DFT results

## CdLi$_{2}$SiO$_{4}$ (Pmn2$_{1}$), substitutional In on the Si site, 1 in every 4 substituted
PBEsol results
ΔE$_{sub}$: 7.74 eV

## Sr3PtPd8 (C2/m), Cd substituting for Pd (7-fold site), 1 in 24
r²SCAN results
ΔE$_{sub}$: -0.30 eV

## BeP$_{2}$ (beryllium diphosphide) (C2/c), substitutional Au on the P site (site 4 of 5), 1 in every 32 substituted
HSE06 results
ΔE$_{sub}$: 1.74 eV

## Ga$_{7}$As$_{2}$Sb$_{5}$ (I-4m2), substitutional Sn on the Sb site (site 3 of 3), 1 in every 10 substituted
PBEsol results
ΔE$_{sub}$: 0.60 eV

## Ag3VS3Se (R3m), Pb substituting for Ag, 1 in 12
SevenNet-0 (machine-learned potential) results
ΔE$_{sub}$: -0.42 eV

## scheelite-type potassium perruthenate, substitutional Rb on the K site, 1 in every 4 substituted
HSE06 results
remark: doubtful: it includes the strain energy of another functional's geometry
ΔE$_{sub}$: 0.02 eV

## InGaZnO$_{4}$ (IGZO) (R3m), substitutional As on the Ga site, 1 in every 4 substituted
PET-OMat-S (machine-learned potential) results
ΔE$_{sub}$: 3.15 eV

## AlB$_{2}$ (aluminum diboride) (P6/mmm), substitutional Cu on the Al site, 1 in every 18 substituted
r²SCAN results
remark: doubtful
ΔE$_{sub}$: 0.63 eV